According to r2SCAN, interstitial hydrogen at the (103)/[010] symmetric tilt boundary in WSi2 (C11b structure) (one solute per 1.00 nm² of boundary area) (remark: not checked against measurements) has an energy of the solute at its most stable segregation site minus that at an interstitial site in bulk WSi2 of -0.08 eV.